Simulation summary

Compound & Space group & System & Functional & Remark & Result \\
\hline
titanium disilicide (TiSi$_2$) & Cmcm & vacancy-mediated migration of In, on the Si site, paired with a V_Si, axes a < c < b & r2SCAN & this method missed its lab check & E$_a$ for diffusion at constant c$_v$ 0.72 eV \\
reaction chd* → cyclo[CH2CHCHCHCHCH]* + H* on Rh(111) precovered with 11.9 H per nm² & - & 1.01 nm² cell, chd: 1,3-cyclohexadiene & rev-vdW-DF2 & this method missed its lab check on clean surfaces' barriers; any barrier to entering the layer is left out & saddle-point energy with respect to the gaseous reactant -1.44 eV \\
2H-molybdenum ditelluride & P6$_3$/mmc & Pt$_{\mathrm{Mo}}$ defect & r²SCAN+rVV10 with HSE06 band edges & a charge may not be stable & max. stable charge state q 2 e; lowest stable charge state q -2 e \\
amorphous InZnO_x (In/Zn = 1/5) & - & Zn atom (bonded to 4 O at 1.93 to 2.06 Å) (the lower in coupling of 2 such), defect-free quenched configuration #4 & HSE06 on r²SCAN geometries & such values missed their lab check; a learned potential made the glass & nuclear quadrupole coupling constant C_Q of ⁶⁷Zn 17.2 MHz \\